Relaxed structures from a DFT study of interstitial O near the interface of amorphous SiO2 on amorphous InGaZnO4 (model 2)

They can include metastable forms and reference structures, such as a clean host or a free molecule. Learned potentials proposed many of the starting structures, and made any amorphous part.

A periodic cell (Ga20In20O151Si35Zn20, charge +2), relaxed in r2SCAN:
246
Lattice="11 0 0 0 11 0 0 0 26.7144" pbc="T T T"
In 8.308 5.672 0.017
O 1.318 7.021 0.012
In 0.003 9.04 0.027
Zn 8.924 1.029 0.098
O 3.493 9.089 0.16
Zn 10.544 3.389 0.546
O 7.174 3.862 0.459
O 6.748 6.896 0.74
Zn 5.837 0.115 0.878
O 6.798 9.447 0.947
O 9.707 10.483 0.957
Ga 2.497 10.57 1.117
Zn 2.745 7.632 1.291
O 9.866 7.724 1.269
Zn 2.133 2.689 1.646
Zn 0.095 6.264 1.603
O 9.383 2.262 1.653
O 4.022 6.286 1.72
O 4.2 0.058 1.775
O 1.431 9.214 1.841
O 0.796 4.236 1.884
O 9.039 5.224 2.006
O 1.543 0.919 2.169
In 8.585 9.122 2.194
Zn 10.496 0.753 2.37
In 7.843 3.393 2.499
In 5.794 6.68 2.591
O 3.362 3.364 2.894
O 1.512 6.828 2.914
O 6.519 1.895 3.143
In 2.933 5.331 3.272
Ga 4.565 10.233 3.401
O 7.609 7.606 3.454
O 9.01 10.806 3.517
O 6.738 5.055 3.601
Ga 8.561 5.927 3.712
Ga 1.567 8.577 3.651
Zn 4.766 2.44 3.786
In 10.96 4.155 3.81
O 3.486 8.791 3.758
O 6.352 10.093 3.775
Ga 7.404 0.594 4.123
O 0.194 1.997 4.076
Zn 1.862 0.855 4.208
O 8.974 3.87 4.338
O 3.907 0.659 4.404
O 10.248 6.226 4.413
O 4.492 6.311 4.45
O 0.895 10.065 4.665
O 1.62 4.672 5.13
Zn 6.939 8.622 5.13
O 10.509 1.674 5.332
Ga 5.766 5.099 5.293
Zn 9.854 10.749 5.342
O 4.563 3.608 5.416
Ga 3.714 7.739 5.475
O 1.764 7.797 5.558
O 7.78 1.198 5.809
O 5.032 9.058 5.986
O 8.55 9.333 5.985
Ga 2.811 3.54 6.075
O 6.67 6.713 6.114
O 2.316 1.707 6.208
In 9.04 3.081 6.346
In 0.278 6.277 6.252
In 4.045 0.008 6.351
O 7.005 4.182 6.431
Ga 1.059 9.435 6.52
O 9.55 5.211 7.103
O 3.959 6.742 7.064
O 10.916 10.829 7.116
Ga 7.774 5.747 7.302
Ga 0.798 1.444 7.376
O 2.657 9.877 7.355
O 5.561 0.865 7.546
Zn 5.617 7.716 7.485
O 10.901 8.205 7.492
Zn 7.723 0.394 7.563
Zn 6.228 2.879 7.586
O 10.818 2.968 7.603
Ga 9.087 8.766 7.622
O 2.971 4.079 7.815
O 8.062 2.279 8.191
O 1.109 5.999 8.262
Ga 3.008 5.906 8.366
O 8.205 7.34 8.35
O 4.569 0.661 8.679
Zn 0.003 4.448 8.806
O 8.348 10.052 8.781
O 1.723 1.416 9.021
Zn 3.316 2.587 8.974
O 5.467 8.75 9.02
O 7.174 5.206 9.059
In 3.58 9.602 9.21
O 5.371 3.068 9.262
Ga 0.675 7.761 9.29
O 2.579 7.714 9.578
O 4.168 5.745 9.838
Ga 8.69 6.138 9.834
Ga 8.653 2.669 9.885
Ga 5.685 4.708 10.031
Zn 9.834 10.527 10.025
O 0.497 9.524 10.063
O 10.002 1.451 10.151
O 9.455 4.368 10.227
O 10.307 7.027 10.245
In 6.981 8.898 10.393
Ga 0.746 1.949 10.481
In 5.242 1.436 10.761
O 1.013 3.804 10.788
O 3.524 2.562 10.942
O 3.507 10.605 11.013
O 7.413 2.137 11.177
Ga 3.691 7.063 11.166
O 7.864 7.08 11.199
O 6.088 10.623 11.356
O 8.719 9.703 11.518
Ga 2.663 3.941 11.706
In 1.572 10.122 11.742
O 5.908 4.726 11.845
O 5.316 7.872 11.843
Zn 10.558 4.653 11.957
O 0.926 1.104 12.09
O 2.971 5.694 12.261
In 9.665 7.923 12.263
O 2.723 8.281 12.285
In 7.652 0.347 12.479
Zn 7 3.384 12.751
In 6.702 6.409 12.836
In 4.38 9.626 12.794
O 10.8 6.296 12.855
Zn 1.465 7.071 13.222
O 0.318 9.057 13.301
O 6.076 1.833 13.406
O 2.543 3.448 13.464
O 8.123 4.764 13.547
O 10.352 3.46 13.619
O 8.168 7.607 13.837
O 2.447 10.498 13.784
O 8.996 0.746 13.863
In 0.947 2.083 13.909
O 5.606 10.476 14.189
In 3.459 5.083 14.306
O 5.264 6.249 14.419
Si 1.144 9.862 14.486
Si 9.207 4.112 14.602
Si 5.579 1.002 14.739
O 0.175 0.083 14.986
O 2.172 6.533 15.084
O 4.131 1.534 15.236
Si 9.534 10.996 15.162
O 8.979 9.507 15.339
O 8.298 3.041 15.413
Si 8.176 8.12 15.377
O 4.028 8.266 15.622
Si 5.296 7.259 15.729
O 1.625 2.459 15.755
O 9.886 5.016 15.775
O 6.608 8.159 15.809
O 1.441 8.94 15.764
O 6.604 1.179 15.988
Si 2.525 7.79 16.07
Si 3.15 2.412 16.162
O 3.865 3.988 16.164
O 9.191 0.807 16.501
Si 7.981 1.874 16.483
O 8.882 7.236 16.503
O 5.078 6.233 16.959
Si 9.404 5.837 17.098
Si 4.634 4.757 17.441
O 2.543 7.517 17.64
O 3.174 1.959 17.696
O 5.9 3.898 17.858
O 8.222 5.07 17.889
O 7.953 2.428 17.991
O 10.551 6.168 18.183
O 0.743 0.8 18.415
Si 7.385 3.839 18.509
O 3.607 4.859 18.652
Si 2.013 1.785 18.807
Si 2.556 7.939 19.205
O 1.395 3.206 19.266
O 9.853 9.786 19.254
O 2.966 9.481 19.435
Si 10.839 0.066 19.562
Si 10.846 6.563 19.735
O 1.107 7.563 19.783
O 2.875 1.097 19.999
O 3.622 7.069 20.03
O 7.357 3.858 20.116
Si 3.786 5.478 20.15
O 9.9 1.15 20.344
O 9.67 7.436 20.45
O 0.132 5.17 20.533
Si 2.535 10.61 20.526
Si 9.274 9.002 20.6
O 0.938 10.524 20.637
Si 1.263 4.01 20.665
O 5.267 5.284 20.685
O 2.664 4.745 21.046
O 7.682 9.057 20.964
Si 6.468 4.45 21.334
Si 9.363 0.606 21.782
O 0.98 2.884 21.792
O 9.796 9.996 21.835
O 7.74 0.55 21.897
O 3.171 10.434 21.973
O 5.782 3.259 22.186
O 7.343 5.447 22.223
Si 7.229 10.017 22.221
O 5.642 9.847 22.34
O 10.008 1.536 22.936
Si 4.378 10.582 23.005
Si 0.438 2.265 23.165
O 4.834 1.088 23.35
O 9.613 4.997 23.415
O 8.794 7.406 23.353
Si 5.243 2.624 23.544
Si 8.242 5.881 23.483
O 7.843 9.746 23.715
O 1.357 1.194 24
O 3.88 3.326 24.15
O 0.455 3.464 24.247
O 0.94 5.996 24.351
Si 8.868 8.668 24.362
O 3.866 9.903 24.378
Si 10.768 4.885 24.503
O 6.409 2.838 24.666
O 10.323 9.151 24.813
O 7.493 5.643 24.869
O 3.184 7.342 24.894
Si 3.982 8.669 25.393
Si 2.072 6.312 25.458
O 5.563 8.329 25.492
Si 1.148 1.234 25.612
Si 3.425 3.452 25.689
O 8.17 8.202 25.79
O 2.778 4.908 25.956
O 10.701 1.746 26.128
O 10.209 4.902 26.059
O 2.287 2.347 26.249
Si 6.317 2.823 26.279
O 1.492 10.794 26.271
Si 6.752 8.245 26.544
O 4.714 3.042 26.624
O 6.927 1.342 26.707

A periodic cell (Ga20In20O151Si35Zn20, charge +2), relaxed in r2SCAN:
246
Lattice="11 0 0 0 11 0 0 0 26.7144" pbc="T T T"
In 8.361 5.782 0.023
O 1.36 7.001 0.037
In 0.068 9.017 0.008
Zn 8.969 1.016 0.119
O 3.571 9.118 0.23
O 7.226 3.907 0.444
Zn 10.538 3.384 0.487
O 6.723 6.943 0.708
O 9.771 10.463 0.941
O 6.847 9.497 0.965
Zn 6.003 0.221 1.116
Ga 2.558 10.555 1.146
O 9.862 7.661 1.166
Zn 2.77 7.625 1.333
Zn 2.15 2.677 1.544
Zn 0.077 6.192 1.607
O 9.44 2.308 1.718
O 3.998 6.215 1.719
O 1.443 9.185 1.831
O 4.276 0.116 1.927
O 0.81 4.16 1.867
O 9.058 5.279 2.019
O 1.595 0.911 2.111
In 8.635 9.054 2.154
Zn 10.542 0.705 2.343
In 7.849 3.461 2.484
In 5.781 6.667 2.554
O 6.568 1.788 2.915
O 3.352 3.293 2.88
O 1.438 6.742 2.928
Zn 4.586 1.914 3.188
In 2.906 5.274 3.27
O 7.524 7.648 3.405
O 8.965 10.708 3.445
O 6.785 5.08 3.623
Ga 1.48 8.481 3.646
Ga 4.508 10.101 3.586
In 0.039 3.602 3.721
Ga 8.637 6.019 3.724
O 3.439 8.636 3.656
O 6.307 10.161 3.89
Ga 7.446 0.61 4.067
Zn 1.772 0.767 4.187
O 0.028 1.617 4.198
O 9.131 4.051 4.345
O 3.687 0.498 4.448
O 4.478 6.311 4.431
O 9.97 6.849 4.612
O 0.796 9.961 4.614
O 1.498 4.61 5.019
Zn 9.977 0.053 5.103
O 5.177 2.697 5.14
Zn 6.984 8.677 5.116
Ga 5.825 5.297 5.298
O 4.415 3.861 5.54
Ga 3.648 7.739 5.472
O 8.274 1.344 5.568
O 1.732 7.766 5.553
O 4.864 9.141 5.961
O 6.667 6.862 6.131
O 8.346 9.602 6.147
Ga 2.521 3.569 6.177
In 0.169 6.338 6.182
O 2.245 1.747 6.251
O 5.388 1.85 6.26
In 8.988 3.281 6.331
O 6.977 4.316 6.438
In 3.971 0.194 6.525
Ga 0.956 9.461 6.464
O 10.786 0.003 6.904
O 3.966 6.695 7.025
O 9.486 5.276 7.176
Zn 8.245 0.402 7.346
O 10.886 3.053 7.292
O 2.478 9.95 7.344
Ga 0.774 1.449 7.442
Ga 7.709 5.863 7.364
Zn 5.511 7.86 7.456
O 10.828 8.304 7.488
Zn 6.3 2.93 7.641
Ga 9.018 8.809 7.647
O 2.856 4.103 7.871
O 8.103 2.266 8.114
O 1.047 6.046 8.167
Ga 2.958 5.969 8.365
O 8.149 7.401 8.42
O 4.415 0.611 8.56
Zn 10.939 4.479 8.693
O 8.396 10.123 8.829
Zn 3.33 2.509 8.893
O 1.642 1.449 9.047
O 7.151 5.21 9.085
O 5.384 8.743 9.071
O 5.372 3.058 9.248
In 3.505 9.705 9.18
Ga 0.642 7.806 9.266
O 2.547 7.726 9.522
O 4.139 5.755 9.823
Ga 8.616 2.652 9.877
Ga 8.687 6.134 9.864
Ga 5.64 4.699 10.041
O 10.012 1.479 10.061
O 0.487 9.557 10.067
Zn 9.809 10.542 10.134
O 9.466 4.35 10.16
O 10.3 7.039 10.234
In 6.964 8.896 10.381
Ga 0.724 1.985 10.534
In 5.137 1.284 10.556
O 1.007 3.822 10.809
O 3.503 2.545 10.881
O 7.382 2.12 11.144
O 3.485 10.599 11.063
Ga 3.686 7.075 11.151
O 7.857 7.075 11.218
O 6.062 10.602 11.346
O 8.679 9.701 11.565
Ga 2.69 3.929 11.682
O 5.864 4.734 11.85
In 1.555 10.117 11.765
Zn 10.572 4.658 11.946
O 5.304 7.863 11.869
O 0.87 1.093 12.113
O 2.972 5.689 12.25
In 9.641 7.928 12.29
O 2.7 8.27 12.264
In 7.571 0.362 12.515
Zn 6.959 3.373 12.701
O 10.782 6.298 12.848
In 6.687 6.402 12.848
In 4.369 9.62 12.81
Zn 1.46 7.053 13.204
O 0.305 9.05 13.314
O 2.56 3.429 13.444
O 6.123 1.844 13.472
O 8.103 4.748 13.515
O 10.345 3.47 13.616
O 8.999 0.745 13.835
O 2.443 10.476 13.802
In 0.938 2.097 13.919
O 8.157 7.586 13.861
O 5.624 10.484 14.186
In 3.458 5.072 14.292
O 5.261 6.235 14.438
Si 1.132 9.852 14.501
Si 9.183 4.115 14.585
Si 5.593 1.002 14.771
O 0.17 0.08 14.989
Si 9.525 0.007 15.144
O 2.167 6.522 15.076
O 4.136 1.524 15.253
O 8.949 9.526 15.325
O 8.286 3.046 15.412
Si 8.165 8.13 15.389
O 4.02 8.257 15.62
Si 5.289 7.251 15.74
O 1.63 2.469 15.758
O 9.854 5.04 15.752
O 6.599 8.154 15.828
O 1.427 8.925 15.776
O 6.604 1.166 16.036
Si 2.516 7.776 16.067
Si 3.154 2.412 16.168
O 3.865 3.989 16.168
O 9.199 0.82 16.487
Si 7.987 1.881 16.49
O 8.898 7.273 16.521
O 5.072 6.234 16.977
Si 9.397 5.855 17.087
Si 4.636 4.751 17.445
O 2.545 7.503 17.639
O 3.172 1.962 17.702
O 5.905 3.888 17.852
O 8.204 5.097 17.87
O 7.981 2.448 17.994
O 10.548 6.157 18.179
O 0.749 0.799 18.424
Si 7.392 3.855 18.498
O 3.625 4.842 18.672
Si 2.017 1.785 18.816
Si 2.558 7.933 19.201
O 1.397 3.203 19.281
O 9.854 9.793 19.264
O 2.97 9.475 19.436
Si 10.848 0.067 19.573
Si 10.844 6.564 19.728
O 1.105 7.564 19.776
O 2.882 1.095 20.005
O 3.621 7.064 20.031
O 7.372 3.891 20.105
Si 3.794 5.475 20.164
O 9.915 1.156 20.358
O 9.669 7.438 20.445
O 0.135 5.176 20.534
Si 2.546 10.605 20.528
Si 9.275 9.004 20.606
O 0.948 10.519 20.645
Si 1.264 4.017 20.673
O 5.27 5.293 20.722
O 7.684 9.061 20.981
O 2.667 4.747 21.058
Si 6.491 4.461 21.335
Si 9.368 0.609 21.79
O 0.975 2.899 21.81
O 9.803 9.999 21.841
O 7.743 0.557 21.895
O 3.195 10.434 21.972
O 5.831 3.245 22.174
O 7.374 5.444 22.235
Si 7.238 10.025 22.237
O 5.655 9.835 22.39
O 10.009 1.534 22.951
Si 4.385 10.588 23.023
Si 0.438 2.267 23.177
O 8.796 7.435 23.347
O 4.859 1.092 23.357
O 9.669 5.048 23.409
Si 5.296 2.622 23.537
Si 8.277 5.899 23.483
O 7.878 9.783 23.727
O 1.369 1.192 23.994
O 3.943 3.345 24.143
O 0.45 3.457 24.272
O 1.012 5.987 24.364
Si 8.892 8.69 24.361
O 3.833 9.936 24.399
Si 10.811 4.905 24.507
O 6.466 2.844 24.655
O 10.358 9.14 24.808
O 7.548 5.652 24.878
O 3.23 7.371 24.957
Si 4.006 8.722 25.429
Si 2.129 6.309 25.485
O 5.593 8.424 25.476
Si 1.199 1.207 25.609
Si 3.492 3.452 25.68
O 8.181 8.236 25.79
O 2.84 4.901 25.966
O 10.245 4.933 26.064
O 10.757 1.717 26.158
O 2.348 2.337 26.216
Si 6.39 2.84 26.268
O 1.567 10.773 26.263
Si 6.763 8.317 26.545
O 4.777 3.032 26.623
O 7.007 1.366 26.704

A periodic cell (Ga20In20O151Si35Zn20, charge +2), relaxed in r2SCAN:
246
Lattice="11 0 0 0 11 0 0 0 26.7144" pbc="T T T"
O 6.971 1.381 0.006
O 1.335 6.977 0.017
Zn 8.937 1.001 0.149
In 8.4 5.818 0.053
O 3.498 9.064 0.163
O 7.251 3.927 0.448
Zn 10.544 3.35 0.544
O 6.762 6.972 0.755
Zn 5.815 0.191 0.897
O 6.806 9.525 0.893
O 9.753 10.434 0.95
O 9.83 7.606 1.097
Ga 2.501 10.523 1.136
Zn 2.751 7.597 1.292
Zn 2.218 2.625 1.592
Zn 0.077 6.164 1.632
O 4.023 6.261 1.742
O 4.188 0.052 1.808
O 9.403 2.257 1.754
O 1.408 9.153 1.82
O 0.801 4.111 1.903
O 9.083 5.298 2.075
In 8.598 9.013 2.087
O 1.577 0.888 2.186
Zn 10.567 0.694 2.369
In 7.879 3.52 2.492
In 5.8 6.705 2.606
O 6.512 1.959 2.934
O 3.36 3.342 2.89
O 1.444 6.752 2.93
In 2.926 5.31 3.294
O 7.56 7.685 3.437
O 8.996 10.681 3.45
Ga 4.49 10.26 3.48
Ga 1.516 8.494 3.646
Ga 7.422 0.577 3.721
O 6.814 5.103 3.655
O 3.439 8.782 3.733
O 6.299 10.144 3.75
Zn 4.756 2.425 3.802
In 0.107 3.578 3.798
Ga 8.653 6.039 3.793
Zn 1.831 0.833 4.267
O 10.986 1.589 4.292
O 9.196 4.074 4.412
O 4.494 6.362 4.435
O 3.87 0.677 4.497
O 0.844 9.977 4.617
O 9.98 6.887 4.678
O 1.556 4.619 5.057
Zn 6.947 8.743 5.137
Zn 10.014 10.861 5.113
Ga 5.754 5.189 5.305
O 7.984 1.49 5.389
O 4.535 3.708 5.369
O 6.539 1.742 5.52
Ga 3.704 7.798 5.476
O 1.768 7.774 5.556
O 4.993 9.146 5.977
Ga 2.806 3.607 6.084
O 6.658 6.844 6.11
O 2.32 1.785 6.23
In 0.236 6.322 6.195
O 8.362 9.737 6.171
In 9.066 3.399 6.418
In 4.096 0.15 6.541
O 7.017 4.312 6.459
Ga 1.027 9.462 6.474
O 6.092 1.139 6.75
O 10.869 0.016 6.877
O 3.984 6.749 7.036
O 9.513 5.353 7.235
Ga 7.716 5.914 7.338
O 2.583 9.905 7.309
Ga 0.825 1.504 7.383
O 10.917 3.096 7.359
Zn 7.945 0.374 7.475
Zn 5.559 7.844 7.486
O 10.862 8.336 7.5
Ga 9.06 8.861 7.649
Zn 6.309 3.01 7.675
O 2.958 4.118 7.829
O 8.168 2.282 8.087
O 1.098 6.063 8.197
Ga 3.001 5.965 8.351
O 8.15 7.457 8.395
O 4.358 0.648 8.598
Zn 0.044 4.487 8.795
Zn 3.322 2.519 8.874
O 8.389 10.115 8.88
O 1.639 1.455 9.022
O 7.149 5.255 9.068
O 5.407 8.799 9.064
In 3.511 9.722 9.206
O 5.389 3.071 9.27
Ga 0.667 7.822 9.277
O 2.568 7.764 9.558
O 4.155 5.78 9.828
Ga 8.699 6.16 9.833
Ga 8.644 2.667 9.873
Ga 5.655 4.726 10.044
O 10.016 1.484 10.109
O 0.505 9.574 10.083
O 9.46 4.373 10.174
O 10.308 7.058 10.222
Zn 9.827 10.554 10.157
In 6.973 8.909 10.395
Ga 0.744 1.981 10.52
In 5.112 1.3 10.586
O 0.997 3.843 10.765
O 3.481 2.572 10.865
O 7.398 2.142 11.132
O 3.497 10.618 11.094
Ga 3.687 7.102 11.155
O 7.868 7.084 11.209
O 6.076 10.627 11.349
O 8.694 9.712 11.586
Ga 2.677 3.96 11.667
In 1.565 10.126 11.79
O 5.868 4.749 11.852
Zn 10.547 4.659 11.95
O 5.313 7.881 11.867
O 0.896 1.112 12.11
O 2.969 5.711 12.243
In 9.647 7.934 12.291
O 2.714 8.288 12.296
In 7.596 0.391 12.5
Zn 6.97 3.386 12.691
O 10.793 6.305 12.835
In 6.694 6.415 12.845
In 4.377 9.629 12.832
Zn 1.461 7.069 13.22
O 0.309 9.056 13.331
O 2.541 3.456 13.427
O 6.128 1.855 13.459
O 8.108 4.756 13.516
O 10.345 3.476 13.616
O 9.002 0.762 13.847
O 2.437 10.496 13.825
In 0.941 2.105 13.919
O 8.166 7.587 13.864
O 5.622 10.499 14.202
In 3.457 5.085 14.287
O 5.26 6.249 14.432
Si 1.13 9.863 14.521
Si 9.185 4.123 14.588
Si 5.594 1.022 14.765
O 0.165 0.091 15.005
O 2.168 6.531 15.085
Si 9.52 0.016 15.153
O 4.134 1.551 15.233
O 8.951 9.531 15.327
O 8.292 3.057 15.421
Si 8.167 8.135 15.391
O 4.019 8.268 15.622
Si 5.289 7.262 15.738
O 1.633 2.497 15.752
O 9.855 5.052 15.75
O 6.598 8.166 15.821
O 1.426 8.932 15.793
O 6.594 1.195 16.037
Si 2.518 7.785 16.078
Si 3.158 2.432 16.16
O 3.874 4.004 16.163
O 9.185 0.823 16.499
Si 7.982 1.894 16.498
O 8.89 7.277 16.529
O 5.076 6.246 16.976
Si 9.402 5.861 17.09
Si 4.639 4.766 17.447
O 2.554 7.511 17.649
O 3.176 1.973 17.691
O 5.908 3.91 17.866
O 8.219 5.101 17.888
O 7.975 2.457 18.004
O 10.566 6.161 18.168
O 0.755 0.796 18.403
Si 7.395 3.865 18.514
O 3.617 4.85 18.665
Si 2.018 1.787 18.801
Si 2.564 7.932 19.215
O 9.866 9.785 19.235
O 1.389 3.198 19.275
O 2.979 9.471 19.457
Si 10.85 0.064 19.55
Si 10.849 6.557 19.723
O 1.111 7.556 19.786
O 2.886 1.097 19.987
O 3.627 7.058 20.042
O 7.374 3.894 20.122
Si 3.785 5.467 20.165
O 9.91 1.149 20.33
O 9.666 7.431 20.424
O 0.124 5.166 20.529
Si 2.545 10.617 20.528
Si 9.274 8.998 20.573
O 0.946 10.528 20.632
Si 1.254 4.006 20.671
O 5.257 5.267 20.724
O 7.679 9.056 20.931
O 2.655 4.74 21.054
Si 6.475 4.442 21.352
Si 9.361 0.599 21.761
O 0.97 2.888 21.809
O 9.794 9.989 21.811
O 7.736 0.548 21.856
O 3.179 10.48 21.981
O 5.816 3.217 22.179
Si 7.224 10.017 22.186
O 7.327 5.429 22.276
O 5.638 9.837 22.323
O 10 1.514 22.929
Si 4.391 10.582 23.012
Si 0.426 2.246 23.17
O 8.792 7.41 23.339
O 4.895 1.063 23.403
O 9.615 4.996 23.439
Si 8.247 5.886 23.512
Si 5.295 2.608 23.556
O 7.85 9.76 23.678
O 1.348 1.175 24.005
O 3.924 3.31 24.148
O 0.427 3.426 24.274
Si 8.87 8.684 24.332
O 0.953 5.958 24.355
O 3.85 9.892 24.37
Si 10.77 4.862 24.524
O 6.461 2.87 24.671
O 10.332 9.145 24.782
O 7.537 5.684 24.923
O 3.178 7.329 24.886
Si 3.97 8.659 25.385
Si 2.087 6.281 25.456
O 5.55 8.322 25.465
Si 1.172 1.209 25.619
Si 3.474 3.439 25.685
O 8.152 8.258 25.762
O 2.806 4.884 25.951
O 10.233 4.885 26.09
O 10.731 1.709 26.18
O 2.34 2.315 26.236
Si 6.385 2.875 26.287
O 1.52 10.768 26.272
Si 6.735 8.299 26.52
O 4.77 3.064 26.628
In 0.047 8.99 26.692

A periodic cell (Ga20In20O151Si35Zn20, charge +1, net moment 1 μB), relaxed in r2SCAN:
246
Lattice="11 0 0 0 11 0 0 0 26.7144" pbc="T T T"
O 6.977 1.34 0.141
In 8.391 5.707 0.073
O 3.547 9.02 0.138
Zn 8.943 0.964 0.238
Zn 10.561 3.335 0.527
O 7.243 3.868 0.535
O 6.757 6.886 0.718
O 6.831 9.414 0.902
O 9.875 7.551 1.02
O 9.816 10.405 1.01
Zn 5.934 0.092 1.065
Ga 2.596 10.496 1.093
Zn 2.761 7.581 1.302
Zn 2.248 2.68 1.58
Zn 0.082 6.136 1.645
O 9.441 2.255 1.732
O 4.019 6.23 1.745
O 1.455 9.162 1.79
O 4.261 10.971 1.839
O 0.8 4.14 1.869
In 8.632 8.892 2.018
O 1.714 0.895 2.065
O 9.08 5.271 2.079
Zn 10.763 0.744 2.229
In 7.91 3.436 2.619
In 5.799 6.679 2.599
O 1.443 6.788 2.92
O 3.253 3.38 2.992
O 8.297 0.188 3.085
O 6.448 2.161 3.413
In 2.918 5.367 3.356
O 7.529 7.702 3.404
Ga 4.511 10.255 3.548
Ga 1.532 8.539 3.646
O 9.219 10.329 3.604
O 6.827 5.133 3.677
O 3.459 8.765 3.723
In 0.139 3.652 3.804
Ga 8.632 6.008 3.804
Zn 4.633 2.508 3.95
O 6.299 10.293 3.946
O 0.133 1.623 4.083
Zn 1.898 0.832 4.242
O 9.213 4.071 4.404
O 4.5 6.372 4.444
O 3.822 0.682 4.5
O 9.971 6.889 4.626
O 0.895 10.034 4.603
Ga 7.014 0.908 4.654
O 1.528 4.684 5.103
Zn 6.925 8.722 5.126
Zn 10.108 0.256 5.201
Ga 5.762 5.203 5.335
O 4.494 3.773 5.501
O 1.754 7.796 5.543
Ga 3.688 7.798 5.496
O 8.566 1.382 5.582
O 4.988 9.1 5.979
O 6.651 6.801 6.142
Ga 2.749 3.666 6.173
In 0.191 6.377 6.194
O 8.257 9.659 6.181
O 6.095 1.081 6.336
O 2.342 1.841 6.283
In 9.032 3.292 6.425
O 7.02 4.259 6.425
Ga 1.051 9.506 6.459
In 4.204 0.164 6.556
O 10.977 0.033 6.928
O 3.952 6.736 7.045
O 9.519 5.305 7.194
Zn 7.872 0.406 7.343
Ga 7.721 5.846 7.347
O 2.639 9.917 7.283
Zn 6.182 2.773 7.391
O 10.902 3.059 7.393
Ga 0.895 1.522 7.461
Zn 5.556 7.813 7.493
O 10.851 8.371 7.476
Ga 9.028 8.872 7.623
O 2.825 4.158 7.923
O 8.063 2.285 8.133
O 1.048 6.117 8.201
Ga 2.958 6.011 8.388
O 8.189 7.43 8.385
O 4.383 0.656 8.618
Zn 10.986 4.519 8.713
O 8.365 10.151 8.842
Zn 3.332 2.558 8.918
O 1.666 1.472 9.118
O 5.388 3.092 9.079
O 7.171 5.265 9.081
O 5.404 8.779 9.068
In 3.519 9.737 9.196
Ga 0.645 7.852 9.258
O 2.556 7.771 9.555
Ga 8.592 2.707 9.843
O 4.16 5.795 9.828
Ga 8.701 6.187 9.84
Ga 5.644 4.691 9.964
O 0.496 9.605 10.064
Zn 9.817 10.589 10.088
O 9.967 1.526 10.163
O 9.474 4.395 10.172
O 10.313 7.088 10.252
In 7.008 8.954 10.344
In 5.227 1.345 10.492
Ga 0.688 2.017 10.556
O 1.028 3.843 10.838
O 3.65 2.654 10.89
O 7.345 2.161 11.116
O 3.49 10.622 11.083
Ga 3.698 7.105 11.157
O 7.871 7.131 11.205
O 6.084 10.637 11.341
O 8.715 9.747 11.566
Ga 2.715 3.947 11.693
O 5.891 4.764 11.787
In 1.565 10.139 11.771
Zn 10.567 4.692 11.937
O 5.307 7.89 11.882
O 0.903 1.123 12.129
O 2.983 5.712 12.26
In 9.653 7.96 12.28
O 2.707 8.291 12.286
In 7.616 0.407 12.481
Zn 6.928 3.406 12.684
In 6.688 6.432 12.808
In 4.393 9.661 12.79
O 10.78 6.32 12.865
Zn 1.464 7.071 13.195
O 0.313 9.073 13.328
O 6.179 1.855 13.493
O 2.573 3.449 13.459
O 8.085 4.757 13.53
O 10.339 3.482 13.614
O 2.452 10.501 13.821
O 9.005 0.755 13.857
In 0.943 2.123 13.926
O 8.165 7.596 13.859
O 5.627 10.493 14.204
In 3.469 5.101 14.289
O 5.282 6.244 14.438
Si 1.147 9.87 14.512
Si 9.175 4.121 14.581
Si 5.619 1.01 14.772
O 0.179 0.092 15.014
O 2.172 6.532 15.09
Si 9.535 0.01 15.156
O 4.159 1.551 15.233
O 8.968 9.525 15.343
O 8.298 3.054 15.435
Si 8.175 8.132 15.385
O 4.033 8.261 15.64
O 9.859 5.043 15.746
Si 5.305 7.259 15.739
O 1.645 2.486 15.767
O 6.612 8.164 15.837
O 1.444 8.94 15.791
O 6.606 1.175 16.06
Si 2.527 7.785 16.076
Si 3.177 2.428 16.15
O 3.89 4.001 16.167
O 9.202 0.817 16.505
Si 7.995 1.884 16.502
O 8.896 7.269 16.527
O 5.09 6.242 16.983
Si 9.418 5.856 17.081
Si 4.66 4.758 17.444
O 3.204 1.96 17.683
O 2.557 7.503 17.65
O 5.936 3.91 17.864
O 8.252 5.097 17.909
O 7.994 2.448 18.012
O 10.595 6.162 18.15
O 0.782 0.769 18.392
Si 7.419 3.859 18.517
O 3.646 4.822 18.672
Si 2.044 1.765 18.784
Si 2.591 7.903 19.217
O 9.897 9.758 19.223
O 1.406 3.171 19.264
Si 10.876 0.041 19.537
O 3.004 9.442 19.469
Si 10.871 6.531 19.71
O 1.147 7.512 19.806
O 2.91 1.076 19.972
O 3.665 7.03 20.034
O 7.389 3.888 20.127
Si 3.8 5.436 20.172
O 9.93 1.123 20.315
O 9.692 7.407 20.415
O 0.119 5.129 20.506
Si 2.568 10.6 20.524
Si 9.3 8.972 20.559
O 0.97 10.512 20.626
Si 1.257 3.978 20.657
O 5.248 5.204 20.776
O 7.705 9.027 20.912
O 2.646 4.729 21.046
Si 6.511 4.428 21.374
Si 9.38 0.572 21.745
O 7.757 0.518 21.835
O 0.979 2.86 21.796
O 9.817 9.964 21.797
O 3.203 10.481 21.979
O 5.934 3.195 22.248
Si 7.246 9.986 22.168
O 7.357 5.457 22.258
O 5.658 9.812 22.289
O 10.014 1.487 22.915
Si 4.425 10.561 23
Si 0.441 2.217 23.161
O 4.945 1.036 23.395
O 9.639 4.971 23.411
O 8.842 7.39 23.351
Si 8.28 5.871 23.509
Si 5.37 2.568 23.6
O 7.865 9.729 23.659
O 1.365 1.15 23.99
O 3.998 3.289 24.159
O 0.437 3.395 24.262
O 0.974 5.926 24.34
Si 8.892 8.671 24.339
O 3.89 9.861 24.351
Si 10.786 4.835 24.508
O 6.503 2.772 24.758
O 3.197 7.305 24.838
O 10.34 9.167 24.793
O 7.567 5.639 24.914
Si 2.112 6.264 25.436
O 5.577 8.261 25.424
Si 4.002 8.62 25.357
Si 1.207 1.179 25.611
Si 3.504 3.421 25.683
O 8.165 8.233 25.751
O 2.84 4.871 25.925
O 10.239 4.849 26.062
O 10.771 1.658 26.2
O 2.361 2.308 26.204
O 1.585 10.73 26.225
Si 6.387 2.814 26.375
Si 6.745 8.218 26.497
O 4.769 3.042 26.666
O 1.373 6.972 26.703
In 0.109 8.976 26.685
